Crystal, Symmetry, Case, Method, Remark, Result
CdO, Fm-3m, "C substitutional on O, 1/16 substitution", DFT-PBEsol, "doubtful: the average over energy may be far from the value at the Fermi level itself, and can even change the other way", electronic DOS in a window of about ±0.4 eV centered on the Fermi energy 0.257 states/eV per atom
CaAu, Cmcm, -, r2SCAN+D3(BJ)-ATM+SOC, -, electronic DOS in a window of about ±0.4 eV centered on the Fermi energy 0.505 states/eV per atom
ordered ScP0.25As0.25Sb0.5, P2/m, "Te substitutional on As, 1/4 substitution", DFT (LDA), -, electronic DOS in a window of about ±0.4 eV centered on the Fermi energy 0.259 states/eV per atom
AuPdV2S4, P-3m1, "Mn substitutional on vanadium, 1/8 substitution", SG4, -, electronic DOS in a window of about ±0.4 eV centered on the Fermi energy 0.405 states/eV per atom
HfPd2In, P4/mmm, "Mg substituting for In, under +1.6% of biaxial strain in the (001) plane (on the ordered crystal's own axes), 1 in 8", DFT-HSE06, -, electronic DOS in a window of about ±0.4 eV centered on the Fermi energy 0.393 states/eV per atom
AgPd2RhMg4, R-3m, "neutral Mg antisite on the Ag site, 32-atom host supercell", DFT-r2SCAN, -, electronic DOS in a window of about ±0.4 eV centered on the Fermi energy 0.389 states/eV per atom
ordered Hf0.25Ti0.75RhSi, Pm, -, DFT-PBEsol, -, electronic DOS in a window of about ±0.4 eV centered on the Fermi energy 0.702 states/eV per atom; Voigt–Reuss–Hill shear modulus 100.0 GPa; isotropic Young's modulus in the Voigt–Reuss–Hill (VRH) scheme 257.9 GPa; highest zone-center phonon frequency of the computed cell 412.3 cm-1; excess enthalpy over a mechanical mixture of Pnma TiRhSi and Pnma HfRhSi 3.695 meV atom⁻¹; Voigt-Reuss-Hill Poisson ratio ν_VRH 0.289
Li2GeZrSe4, P2/m, -, DFT-PBEsol, -, electronic DOS in a window of about ±0.4 eV centered on the Fermi energy 0.116 states/eV per atom; Voigt–Reuss–Hill shear modulus 31.11 GPa; isotropic Young's modulus in the Voigt–Reuss–Hill (VRH) scheme 76.49 GPa; Voigt-Reuss-Hill Poisson ratio ν_VRH 0.229